First-principles data

Calculations on ZrIr2Zn [P4/mmm] with r2SCAN yield an elastic constant (C11) of 295 GPa, an elastic constant (C12) of 168 GPa, an elastic constant (C13) of 188 GPa, an elastic constant (C33) of 298 GPa, an elastic constant (C44) of 96.1 GPa and an elastic constant (C66) of 136 GPa.
Calculations on hexagonal CaCuAs [P$\bar{6}$m2] with r2SCAN yield an elastic constant (C11) of 168 GPa, an elastic constant (C12) of 57.4 GPa, an elastic constant (C13) of 24.2 GPa, an elastic constant (C33) of 113 GPa and an elastic constant (C44) of 30.0 GPa.